Computed values

1. AgCu₂AsTe₄ (I4̄2m, #121): Boltzmann equation in r2SCAN (remark: without scattering by electrons) ratio of largest to smallest principal lattice thermal conductivity at 300 K from the phonon Boltzmann equation at the r²SCAN level 1.37, lattice thermal conductivity along the least conductive direction at 300 K (BTE, r2SCAN) 2.14 W/mK, directionally averaged lattice thermal conductivity κL at 300 K from the r2SCAN phonon BTE 2.67 W/mK
2. Zn3BeS4 (R3m): Boltzmann equation in r2SCAN+rVV10 ratio of largest to smallest principal lattice thermal conductivity at 300 K from the phonon Boltzmann equation at the r²SCAN level 1.18, lattice thermal conductivity along the least conductive direction at 300 K (BTE, r2SCAN) 18.02 W/mK, mean relative phonon linewidth at 300 K (dispersion-corrected r2SCAN) 1.0 %, directionally averaged lattice thermal conductivity κL at 300 K from the r2SCAN phonon BTE 20.17 W/mK
3. In3CrO6 (R-3): Boltzmann equation in r2SCAN (remark: without scattering by spins) ratio of largest to smallest principal lattice thermal conductivity at 300 K from the phonon Boltzmann equation at the r²SCAN level 1.18, lattice thermal conductivity along the least conductive direction at 300 K (BTE, r2SCAN) 12.19 W/mK, lattice thermal conductivity (κxx + κyy + κzz)/3 at 300 K in r2SCAN 13.7 W/mK
4. Ga₂SbP (R3m, #160): Boltzmann equation in r2SCAN (remark: without scattering by electrons) ratio of largest to smallest principal lattice thermal conductivity at 300 K from the phonon Boltzmann equation at the r²SCAN level 1.17, lattice thermal conductivity along the least conductive direction at 300 K (BTE, r2SCAN) 22.61 W/mK, directionally averaged lattice thermal conductivity κL at 300 K from the r2SCAN phonon BTE 25.11 W/mK
5. Cu2CdIn2Se5 (Cm): Boltzmann equation in r2SCAN (remark: without scattering by electrons) ratio of largest to smallest principal lattice thermal conductivity at 300 K from the phonon Boltzmann equation at the r²SCAN level 1.12, lattice thermal conductivity along the least conductive direction at 300 K (BTE, r2SCAN) 4.61 W/mK, lattice thermal conductivity (κxx + κyy + κzz)/3 at 300 K in r2SCAN 4.85 W/mK
6. Si2Te (Cmcm): Boltzmann equation in r2SCAN+rVV10 (remark: without scattering by electrons) ratio of largest to smallest principal lattice thermal conductivity at 300 K from the phonon Boltzmann equation at the r²SCAN level 19.53, lattice thermal conductivity along the least conductive direction at 300 K (dispersion-corrected r2SCAN) 1.30 W/mK, directionally averaged lattice thermal conductivity κL at 300 K from the r2SCAN phonon BTE 14.78 W/mK
7. sulvanite Cu3NbTe4 (P-43m): Boltzmann equation in r2SCAN+rVV10 ratio of largest to smallest principal lattice thermal conductivity at 300 K from the phonon Boltzmann equation at the r²SCAN level 1.00, lattice thermal conductivity along the least conductive direction at 300 K (BTE, r2SCAN) 5.68 W/mK, mean relative phonon linewidth at 300 K (dispersion-corrected r2SCAN) 1.0 %, directionally averaged lattice thermal conductivity κL at 300 K from the r2SCAN phonon BTE 5.68 W/mK
8. Ca₃Se₂S (Cc, #9): Boltzmann equation in r2SCAN+rVV10 ratio of largest to smallest principal lattice thermal conductivity at 300 K from the phonon Boltzmann equation at the r²SCAN level 1.16, lattice thermal conductivity along the least conductive direction at 300 K (BTE, r2SCAN) 2.69 W/mK, r2SCAN BTE mode-averaged phonon linewidth normalized by frequency at 300 K 1.74 %, average lattice thermal conductivity at 300 K (r2SCAN+rVV10) 2.94 W/mK
9. CuZn2AlTe4 (I-42m): Boltzmann equation in r2SCAN+rVV10 ratio of largest to smallest principal lattice thermal conductivity at 300 K from the phonon Boltzmann equation at the r²SCAN level 1.03, lattice thermal conductivity along the least conductive direction at 300 K (BTE, r2SCAN) 12.28 W/mK, mean relative phonon linewidth at 300 K (dispersion-corrected r2SCAN) 1.0 %, directionally averaged lattice thermal conductivity κL at 300 K from the r2SCAN phonon BTE 12.52 W/mK
10. Cu₄ZrTe₄ (I4̄2m, #121): Boltzmann equation in r2SCAN ratio of largest to smallest principal lattice thermal conductivity at 300 K from the phonon Boltzmann equation at the r²SCAN level 1.30, lattice thermal conductivity along the least conductive direction at 300 K (BTE, r2SCAN) 2.43 W/mK, mean fractional phonon linewidth ⟨Γ/ω⟩ at T = 300 K from r²SCAN 2.6 %, directionally averaged lattice thermal conductivity κL at 300 K from the r2SCAN phonon BTE 2.91 W/mK
11. Mg₂HgTe₃ (Cc, #9): Boltzmann equation in r2SCAN+rVV10 ratio of largest to smallest principal lattice thermal conductivity at 300 K from the phonon Boltzmann equation at the r²SCAN level 1.21, lattice thermal conductivity along the least conductive direction at 300 K (BTE, r2SCAN) 1.06 W/mK, r2SCAN BTE mode-averaged phonon linewidth normalized by frequency at 300 K 2.90 %, average lattice thermal conductivity at 300 K (r2SCAN+rVV10) 1.2 W/mK
12. MnCr₂O₄ (Fd3̄m, #227): Boltzmann equation in r2SCAN (remark: without scattering by spins) ratio of largest to smallest principal lattice thermal conductivity at 300 K from the phonon Boltzmann equation at the r²SCAN level 1.00, lattice thermal conductivity along the least conductive direction at 300 K (BTE, r2SCAN) 30.97 W/mK, lattice thermal conductivity (κxx + κyy + κzz)/3 at 300 K in r2SCAN 30.97 W/mK
13. GdAsTe (Pnma, #62): Boltzmann equation in r2SCAN (remark: without scattering by spins) ratio of largest to smallest principal lattice thermal conductivity at 300 K from the phonon Boltzmann equation at the r²SCAN level 2.05, lattice thermal conductivity along the least conductive direction at 300 K (BTE, r2SCAN) 3.19 W/mK, lattice thermal conductivity (κxx + κyy + κzz)/3 at 300 K in r2SCAN 4.7 W/mK
14. Mg₂ZnS₃ (Cc, #9): Boltzmann equation in r2SCAN+rVV10 ratio of largest to smallest principal lattice thermal conductivity at 300 K from the phonon Boltzmann equation at the r²SCAN level 1.20, lattice thermal conductivity along the least conductive direction at 300 K (BTE, r2SCAN) 11.56 W/mK, r2SCAN BTE mode-averaged phonon linewidth normalized by frequency at 300 K 0.91 %, directionally averaged lattice thermal conductivity κL at 300 K from the r2SCAN phonon BTE 12.75 W/mK
15. Ga₇AlAs₈ (F4̄3m, #216): Boltzmann equation in r2SCAN ratio of largest to smallest principal lattice thermal conductivity at 300 K from the phonon Boltzmann equation at the r²SCAN level 1.00, lattice thermal conductivity along the least conductive direction at 300 K (BTE, r2SCAN) 33.20 W/mK, r2SCAN BTE mode-averaged phonon linewidth normalized by frequency at 300 K 0.40 %, directionally averaged lattice thermal conductivity κL at 300 K from the r2SCAN phonon BTE 33.20 W/mK
16. AgIn₃As₂Se₂ (P4̄m2, #115): Boltzmann equation in r2SCAN (remark: without scattering by electrons) ratio of largest to smallest principal lattice thermal conductivity at 300 K from the phonon Boltzmann equation at the r²SCAN level 2.15, lattice thermal conductivity along the least conductive direction at 300 K (BTE, r2SCAN) 1.20 W/mK, directionally averaged lattice thermal conductivity κL at 300 K from the r2SCAN phonon BTE 2.13 W/mK
17. MgZn2Te3 (Cc): Boltzmann equation in r2SCAN+rVV10 ratio of largest to smallest principal lattice thermal conductivity at 300 K from the phonon Boltzmann equation at the r²SCAN level 1.12, lattice thermal conductivity along the least conductive direction at 300 K (dispersion-corrected r2SCAN) 11 W/mK, r2SCAN BTE mode-averaged phonon linewidth normalized by frequency at 300 K 1.03 %, directionally averaged lattice thermal conductivity κL at 300 K from the r2SCAN phonon BTE 11.58 W/mK
18. trirutile Cr₂TeO₆: Boltzmann equation in r2SCAN (remark: without scattering by spins) ratio of largest to smallest principal lattice thermal conductivity at 300 K from the phonon Boltzmann equation at the r²SCAN level 1.33, lattice thermal conductivity along the least conductive direction at 300 K (BTE, r2SCAN) 36.83 W/mK, lattice thermal conductivity (κxx + κyy + κzz)/3 at 300 K in r2SCAN 40.8 W/mK
19. CuAl₂AsSe₂ (I4̄m2, #119): Boltzmann equation in r2SCAN+rVV10 ratio of largest to smallest principal lattice thermal conductivity at 300 K from the phonon Boltzmann equation at the r²SCAN level 2.07, lattice thermal conductivity along the least conductive direction at 300 K (BTE, r2SCAN) 5.22 W/mK, mean relative phonon linewidth at 300 K (dispersion-corrected r2SCAN) 1.2 %, directionally averaged lattice thermal conductivity κL at 300 K from the r2SCAN phonon BTE 8.96 W/mK
20. NiVO₄ (C2/m, #12): Boltzmann equation in r2SCAN (remark: without scattering by electrons or spins) ratio of largest to smallest principal lattice thermal conductivity at 300 K from the phonon Boltzmann equation at the r²SCAN level 1.85, lattice thermal conductivity along the least conductive direction at 300 K (BTE, r2SCAN) 5.79 W/mK, directionally averaged lattice thermal conductivity κL at 300 K from the r2SCAN phonon BTE 8.83 W/mK
21. Gd₆IrO₁₂ (R3̄, #148): Boltzmann equation in r2SCAN (remark: without scattering by spins) ratio of largest to smallest principal lattice thermal conductivity at 300 K from the phonon Boltzmann equation at the r²SCAN level 1.29, lattice thermal conductivity along the least conductive direction at 300 K (BTE, r2SCAN) 4.11 W/mK, lattice thermal conductivity (κxx + κyy + κzz)/3 at 300 K in r2SCAN 4.51 W/mK
22. hexagonal GdInO₃: Boltzmann equation in r2SCAN (remark: without scattering by spins) ratio of largest to smallest principal lattice thermal conductivity at 300 K from the phonon Boltzmann equation at the r²SCAN level 1.13, κ_lat along the lowest-conductivity axis (T = 300 K, r²SCAN) 11.6 W/mK, directionally averaged lattice thermal conductivity κL at 300 K from the r2SCAN phonon BTE 12.11 W/mK
23. La₂InO₂ (I4/mmm, #139): Boltzmann equation in r2SCAN (remark: without scattering by spins) ratio of largest to smallest principal lattice thermal conductivity at 300 K from the phonon Boltzmann equation at the r²SCAN level 3.65, lattice thermal conductivity along the least conductive direction at 300 K (BTE, r2SCAN) 1.17 W/mK, lattice thermal conductivity (κxx + κyy + κzz)/3 at 300 K in r2SCAN 3.25 W/mK
24. Cu3AsSe4 (I-42m): Boltzmann equation in r2SCAN (remark: without scattering by electrons) ratio of largest to smallest principal lattice thermal conductivity at 300 K from the phonon Boltzmann equation at the r²SCAN level 1.23, lattice thermal conductivity along the least conductive direction at 300 K (BTE, r2SCAN) 3.64 W/mK, directionally averaged lattice thermal conductivity κL at 300 K from the r2SCAN phonon BTE 4.21 W/mK, isotropically averaged lattice contribution to the thermal conductivity for a crystallite size of 20 nm at 300 K (DFT, r2SCAN) 1.4 W/mK [lab value: thermal conductivity = 1.9 W/(m K) (300 K)]